{"formula": "dehydrated amorphous SiO2 with strained, exposed Si sites and 1.4 free OH/nm²", "case": "surface O atom (bonded to Si, and to Si of the adsorbate; 0.8 Å below the adsorbate-free surface's top heavy atom) beside reacted Si(nPr)Cl3 (split into C3H7Cl2Si (on O) and Cl (on Si)), coverage 0.69 per nm²", "xc": "r²SCAN+rVV10", "remark": "one small patch, and a learned potential made the glass; the surface is metastable, as it has a lower form; other products may be lower", "length of the O–Si bond [Å]": 1.62, "r(O_surf–Si_ads) [Å]": 1.61}